Task: estimate the r2SCAN+rVV10 result for the reaction HfCp(NMe2)3 → C11H22HfN3* + H* (by C-H scission; HfCp(NMe2)3 = (cyclopentadienyl)tris(dimethylamido)hafnium) at a full inhibitor layer of butylamine (bound by BuNH2 → C4H10N* + ½ H2; 2.5 per nm²) on clean Ru(0001) surface (1.57 nm² periodic slab model) (remark: the inhibitors move aside, over an unknown barrier).
Answer: r‡(C–H) for the reacting atoms 1.64 Å, r‡(H–Ru) for the reacting atoms 1.69 Å and r‡(C–Ru) for the reacting atoms 2.41 Å

Task: estimate the r2SCAN+rVV10 result for the reaction Hf(NMe2)4 → C8H23HfN4* + H* (by C-H scission; Hf(NMe2)4 = tetrakis(dimethylamido)hafnium) at a full inhibitor layer of 1,2-ethanedithiol (bound by ethanedithiol → C2H4* + 2 S* + H2; 2.0 per nm²) on bare W(110) (1.48 nm² cell) (remark: the inhibitors move aside, over an unknown barrier).
Answer: r‡(C–H) for the reacting atoms 1.88 Å, r‡(H–W) for the reacting atoms 1.78 Å and r‡(C–W) for the reacting atoms 3.42 Å